Calculated properties

HSEsol run on NiTaF6 in P4/mmm, P4/mmm order with 33% unlike pairs finished: largest spin moment on one atom = 1.817 μB
vdW-DF2 run on UNI in P4/nmm finished: largest spin moment on one atom = 1.988 μB
TASK run on BiVCl6 in R-3 finished: largest spin moment on one atom = 2.015 μB
HSE06 run on Sr3RuO6 in C2/m, -0.5% uniaxial strain along [100] finished: largest spin moment on one atom = 1.450 μB
rev-vdW-DF2+SOC run on CoNiCl6 in P-31m finished: largest spin moment on one atom = 0.734 μB, largest orbital moment on one atom, in size = 0.058 μB
BEEF-vdW run on CuRhF6 in P-3 (remark: doubtful) finished: largest spin moment on one atom = 0.832 μB
r2SCAN run on BaCr2O4 in Imma (remark: not the ground state) finished: largest spin moment on one atom = 2.870 μB
r2SCAN run on Cd3MnTe4 in R3m, spin-polarized, FM finished: largest spin moment on one atom = 4.444 μB
HSE06 run on HgMnCl6 in C2/m finished: largest spin moment on one atom = 3.313 μB
HISS run on TiNb3S4Se4 in P3m1, at 6 GPa finished: largest spin moment on one atom = 0.618 μB
r2SCAN run on NiAg2Mn2O6 in R3, at 6 GPa finished: largest spin moment on one atom = 2.821 μB
HSE06 run on titanium(III) oxyfluoride in P4_12_12 finished: largest spin moment on one atom = 0.752 μB
optPBE-vdW run on FeBi2PbO6 in R3, R3 configuration, 29% heteroatomic pairs finished: largest spin moment on one atom = 3.613 μB
LDA run on NbVBr6 in P-31m, at the lattice parameters of NbVI6 finished: largest spin moment on one atom = 1.912 μB
HSE06 run on double perovskite La2FeCoO6 in R-3, uniaxial strain ε = -2.25% along [0001] finished: largest spin moment on one atom = 4.125 μB
HSE06 run on VBr2Cl in Ama2, at the lattice parameters of TiBr2Cl finished: largest spin moment on one atom = 1.849 μB